- GaN, complex of a substitutional Li impurity at the Ga site and a substitutional Sc impurity at the Ga site, net spin 1 μB at charge -1 and 0 μB at charge -2: HSE06 configuration coordinate displacement ΔQ for the -1/-2 transition 1.78 amu^½ Å, largest atomic displacement between the -1 and -2 charge states 0.19 angstrom
- beta-Si3N4 [P63/m], C on N's site next to interstitial H, on the N site with 3 Si neighbours at a mean 1.73 Å, net spin 0 μB at charge +2 and 1 μB at charge +1, in a metastable form at charge +1: DD-r2SCAN (remark: one charge is never the lowest (negative U); the pair isn't bound at some charges) configuration coordinate displacement ΔQ for the +2/+1 transition 3.32 amu^½ Å, largest atomic displacement between the +2 and +1 charge states 0.60 angstrom